Computed values

With WC, we obtain for Sc2Se3 (Fddd) (remark: doubtful: it includes the strain energy of another functional's geometry) a formation energy per atom of -1.81 eV per atom.
Calculations on Bi8PdRh2Zn (I4/mmm) with r2SCAN+SOC yield a formation energy per atom of -0.05 eV per atom.
Calculations on Se3Sn3Te (P2_1/m) with DFT-HSE06 (remark: doubtful: it includes the strain energy of another functional's geometry) yield a formation energy per atom of -0.29 eV per atom.
With DFT-r2SCAN, we obtain for AuAgCuIn (P3m1) a formation energy per atom of 0.06 eV per atom.
With DFT-HSE06, we obtain for FrNa2Cu3P2 (R-3m) a formation energy per atom of -0.36 eV per atom.
With MACE-MPA-0 (machine-learned potential), we obtain for Au2Bi2Ge (P-1) a formation energy per atom of 0.00 eV per atom.
With DFT-PBEsol, we obtain for HgMgSeTe3Zn2 (P1) a formation energy per atom of -0.49 eV per atom.
Calculations on AgAlGaPd6 (Fmm2) with DFT-PBEsol yield a formation energy per atom of -0.48 eV per atom.
With optB88-vdW, we obtain for Cd4Se2Te3Zn (Imm2) (remark: doubtful: it includes the strain energy of another functional's geometry) a formation energy per atom of -0.46 eV per atom.
With DFT-HSE06, we obtain for Au2Pd3Sn2 (C2/m) (remark: doubtful: it includes the strain energy of another functional's geometry) a formation energy per atom of -0.44 eV per atom.
Calculations on AsBeMgP3Si2 (P1) with DFT-HSE06 yield a formation energy per atom of -0.39 eV per atom.
Calculations on MoReS3Te (Pm) with r2SCAN+D3(BJ) yield a formation energy per atom of -0.55 eV per atom.
With DFT-PBEsol, we obtain for Ti3Rh6SnGe2 (Immm) a formation energy per atom of -0.80 eV per atom.
With MACE-MPA-0 (machine-learned potential), we obtain for Ba2Cu3VS6 (C2/c) a formation energy per atom of -1.06 eV per atom.
Calculations on Au3BaIn3 (Pmmn) with DFT-r2SCAN yield a formation energy per atom of -0.58 eV per atom.
Calculations on AlSiP3 (Pnma) with DFT-HSE06 yield a formation energy per atom of -0.39 eV per atom.